BaGaGeSi<sub>4</sub> [Pnma]
functional: DFT-r2SCAN
net magnetic moment μ: 0.00 μB per atom